[ωB97X-D3(BJ)] gaseous Ta(SiCl3)Cl4⁻, doublet, rearranged, anion of: tetrachloro(trichlorosilyl)tantalum: Ta–Si interatomic distance = 2.617 Å, shortest Ta–Cl distance = 2.311 Å
[ωB97X-D3(BJ)] the gas-phase silylation Ta(N(CH3)2)5 + SiH4 → Ta(N(CH3)2)4(SiH3) + HN(CH3)2: interatomic distance R(Ta-Si) of the newly created bond in the first product = 2.64 Å, MBO of the newly formed Ta–Si bond in product 1 = 0.95, first product's Hirshfeld charge on tantalum = 0.61 e, length of the newly formed H–N bond in the second product = 1.01 Å, Mayer bond order (MBO) of the newly formed H–N bond in the second product = 0.98